Simulation summary

monoclinic Tl₄OBr₂ in P2₁/m, #11
functional: r²SCAN+rVV10
principal component of the electric field gradient at the oxygen site: -0.88 ×10²¹ V/m²
electric field gradient asymmetry η at the oxygen nucleus: 0.90
O quadrupolar coupling constant CQ (absolute value): 0.542 MHz
highest O NQR frequency: 0.146 MHz

cubic TmBe₁₃ intermetallic in Fm3̄c, #226
functional: r2SCAN meta-GGA
principal component of the electric field gradient at the thulium site: 0.00 ×10²¹ V/m²

monoclinic palladium bismuth selenide Pd₃Bi₂Se₂ in C2/m, #12
functional: r2SCAN meta-GGA
principal component of the electric field gradient at the selenium site: -2.82 ×10²¹ V/m²
electric field gradient asymmetry η at the selenium nucleus: 0.50

RbMnPuBr6 in P-31c
functional: r²SCAN+U
principal component of the electric field gradient at the rubidium site: -1.46 ×10²¹ V/m²
electric field gradient asymmetry η at the rubidium nucleus: 0.14
Rb quadrupolar coupling constant CQ (absolute value): 4.73 MHz
highest Rb NQR frequency: 2.37 MHz
principal component of the electric field gradient at the manganese site: -0.32 ×10²¹ V/m²
electric field gradient asymmetry η at the manganese nucleus: 0.56